First-principles data

compound & space group & case & method & remark & result \\
\hline
clean NiAl(110) slab & - & N atom (in a molecule with no bond to the surface; bonded to 2 C and Ta; N-C 1.44 to 1.45 Å, N-Ta 2.04 Å; one of 4 alike) of intact adsorbed Ta(NMe2)5, coverage = 1.08/nm2 & r²SCAN on r²SCAN+rVV10 geometries & the hole is probably overscreened in this small cell & Q$_{Bader}$ of N (final state, incl. core-hole charge) -1.19 e; Bader electron gain ΔN of the adsorbate in response to core ionization (overestimates the transferred charge) 0.36 \\
HI(ads) on CO-precovered Rh(111) with a CO areal density of 9.9 × 10^14 cm⁻² & - & 1.01 nm² of surface per periodic cell & rev-vdW-DF2 & the layer rearranges into a higher form than its reference, and a lower one may exist & shortest interfacial I–Rh bond, adsorbate I to surface Rh 2.71 Å; r(I–H) within the adsorbate 1.66 Å \\
zirconium(IV) carbide (ZrC) & Fm$\bar{3}$m & vacancy-mediated Au diffusion, replacing carbon, with a carbon-site vacancy as its partner & DFT-r2SCAN & not checked against measurements & impurity–vacancy binding energy (positive if attractive) 0.13 eV \\
prereaction complex for the ligand exchange WO(CH$_3$)$_3$Cl(g) + Al(CH$_3$)$_3$(g) → WO(CH$_3$)$_4$(g) + Al(CH$_3$)$_2$Cl(g) & - & singlet state & PW6B95-D3(BJ)//ωB97X-D3(BJ) & not checked against measurements & relative enthalpy at 298 K (vs. separated reactants) -64.7 kJ mol⁻¹ \\
a bilayer of SnSSe (S-Sn-Se from the bottom) on SnS2 in AbC AbC stacking & - & sites lettered from the bottom, anions in capitals, strained to a common lattice & optB86b-vdW & not checked against measurements & potential step (top vacuum minus bottom vacuum) 333.2 mV; interlayer shear mode (SM) frequency for rigid layers 21.3 cm⁻¹; out-of-plane rigid-layer mode frequency 30.5 cm⁻¹ \\
the reaction Co(CO)3(NO)* → Co(CO)3* + NO* on Al/Co-terminated CoAl(110) precovered with 2.2 CH3CH(CH2)CH3 per nm² & - & 0.91 nm² cell & rev-vdW-DF2 & this method missed its lab check on clean surfaces' barriers; an adsorbed state may be short-lived; it may split as it lands; the layer rearranges into a higher form than its reference, and a lower one may exist; the barrier may be far too high, as the top wasn't joined to the reactant; no saddle, as the path falls straight to the products & forward barrier on the proposed reaction coordinate, measured from the adsorbed reactant 0.43 eV \\
Ti & P63/mmc & Zn on Ti's site at the top of the slip by 1/3[-12-10] on (10-10) & DFT-r2SCAN & this method probably overstates the magnetism & magnetic moment of Zn at the site nearest the fault plane 0.01 μB; magnetic moment of Zn far from the fault 0.00 μB \\
amorphous Si$_{28}$B$_{24}$N$_{54}$C$_8$H$_{10}$ cell representing SiBCN with 8 at.% H & - & reaction Si-N + CH3OH → Si-OCH3 + H-N of one molecule with one Si-N bond, one typical bond, r = 1.75 Å, θ(Si–N–Si) = 99°/125° to it, nearest neighbors of attacked Si: 4 N, of leaving N: 3 Si & transition-state theory on r²SCAN+rVV10 & not checked against measurements; the glass is a bond-switching model; other bonds change too; the attacked bond doesn't fully break; no tunnelling or back reaction & log10 prefactor (s⁻¹, incl. ZPE term, 25 °C) 12.0; log10 prefactor (s⁻¹, incl. ZPE term, 400 °C) 11.3; log10 prefactor (s⁻¹, incl. ZPE term, 900 °C) 11.1 \\
perovskite SrTiO$_3$ with 4 Sr replaced by Ca and 4 Ti by Hf in a supercell of 8 formula units & - & single quasirandom supercell with P1 symmetry at zero stress, pseudocubic axes a, b, c from shortest to longest & r²SCAN+rVV10 & this method missed its lab check; the perovskite cell's tilts and polarity may come from its cation order; the cell is polar, so this may be a frozen ferroelectric's response; omits the quantum motion that keeps real SrTiO3 non-polar & ω$_{soft}$ (E ∥ a) 79 cm⁻¹; soft-mode frequency along the b axis 56 cm⁻¹; soft TO mode frequency for E ∥ c 56 cm⁻¹; a-axis soft-mode contribution normalized to the a-axis ionic dielectric constant 0.13; soft-mode share of the b-axis lattice permittivity 0.20; relative weight of the soft mode in the phonon part of the permittivity (E ∥ c) 0.07 \\
pre-reaction complex of the gas-phase protolysis Mo(NH$_2$)Cl$_4$ + NH$_3$ → Mo(NH$_2$)$_2$Cl$_3$ + HCl & - & in the doublet electronic state & r²SCAN-D4//ωB97X-D3(BJ) & not checked against measurements & relative enthalpy at 298 K (vs. separated reactants) -90.1 kJ mol⁻¹ \\
bare Co(0001) & - & Ti atom (in C6H18N3Ti; bonded to 3 N, and to 2 Co of the surface) of the adsorbed product of the step Ti(NMe2)4 → Ti(NMe2)3* + NMe2*, coverage 1.19 per nm² & r²SCAN ΔSCF on r²SCAN+rVV10 geometries & its lab check passed, but had no case like this; its calibration, in a metal, may not carry over; the product may have lower forms; less sure for a transition metal in a compound & BE(Ti 2p3/2) relative to the Fermi edge with single-line experimental calibration 454.63 eV \\
ferroelectric lithium metaniobate & R3c & Cl interstitial defect, Δμ$_i$ = 0 for all elements, relative to the elemental phases & DFT-HSE06 & a lower state may be missing; the guest may have taken a host atom's site; not checked against measurements & formation energy ΔE$_f$ with the Fermi level at the center of the bandgap 3.84 eV; most stable charge state with the Fermi level at midgap 1 e; formation energy E$_f$ of the defect with charge +3 for a Fermi level at the top of the valence band -2.79 eV; formation energy E$_f$ of the defect with charge +1 for a Fermi level at the top of the valence band 1.27 eV \\
α-cristobalite SiO$_2$(101) with 4.9 Si-H per nm² & - & etch step (*O)3SiH + H2O(g) → (*O)2SiH(OH) + *OH (H2O breaking the Si-O back bond), computational cell spanning 1.63 nm² in the surface plane & transition-state theory on HSE06-D3(BJ)//r²SCAN+rVV10 with a CCSD(T) cluster correction & r2SCAN+rVV10 missed its lab check on barriers & common logarithm of the rate in s⁻¹ per empty site for crossing the barrier from the gas at 1 Torr and 25 °C -21.7; common logarithm of the rate in s⁻¹ per empty site for crossing the barrier from the gas at 1 Torr and 250 °C -11.4; common logarithm of the rate in s⁻¹ per empty site for crossing the barrier from the gas at 1 Torr and 600 °C -5.9; log10 k (k in s⁻¹, reaction from the adsorbed state, 25 °C) -14.9; log10 k (k in s⁻¹, reaction from the adsorbed state, 250 °C) -3.7 \\
Al$_2$O$_3$/4H-SiC(0001) interface & - & O atom (bonded to 3 Al at 1.76 to 1.89 Å; 3.9 Å from the defect's centre; 4.3 Å into the amorphous Al2O3 from the interface at the C face (000-1) of 4H-SiC) at an O vacancy (charge 0; 2.1 Å into the amorphous Al2O3 from the interface at the C face (000-1) of 4H-SiC) in a stack & PBEsol ΔSCF on HSE06 geometries & atoms' shifts narrowly missed their lab check; one small model of the interface & oxygen 1s binding energy minus its average over the interior of the amorphous Al$_2$O$_3$ lacking the defect -0.68 eV; ΔE$_{init}$(O 1s) relative to the mean binding energy inside defect-free a-Al$_2$O$_3$ -0.60 eV; O 1s binding energy shift arising from final-state effects, relative to the average line inside the amorphous Al$_2$O$_3$ in the absence of the defect -0.08 eV \\
amorphous InGaZnO4 of low density (4.75 g/cm³) & - & O atom (neighbours Ga at 1.88 Å (which has 4 O), In at 2.04 Å (4 O), In at 2.19 Å (4 O); 3.09 Å from the defect) at an O vacancy (charge +2; the missing O was bonded to 1 In, 1 Ga and 1 Zn; nearest metals In at 2.4 Å, Zn at 2.5 Å, Ga at 3.0 Å, Ga at 3.4 Å and Zn at 3.8 Å) & LAK with a full core hole on r²SCAN geometries & such values missed their lab check; a learned potential made the glass; includes a lasting rearrangement of the glass & shift in the O K-edge absorption threshold with respect to the same atom without the defect -1.06 eV; shift in the center of gravity of the O K-edge absorption relative to the same atom without the defect 0.01 eV \\
vacancy-compensated Er-doped Pca2₁ ZrO$_2$, Er on 6.25% of cation sites and vacancies on 1.56% of O sites & - & (111) film, -2% biaxial strain, Zr$_{30}$Er$_2$O$_{63}$ SQS cell, homogeneous polarization switching via the tetragonal phase & r²SCAN+rVV10 & this method missed its lab check; real films switch at far lower fields & intrinsic switching field from the maximum slope of the energy path, forward 8.1 MV/cm; intrinsic coercive field for backward switching, from the steepest slope of the energy path 6.1 MV/cm \\